crystal; space group; method; sizes of the largest moments within atomic spheres (V) [μB]
Ac4Al3VO12; Im-3m; HSE06; 1.51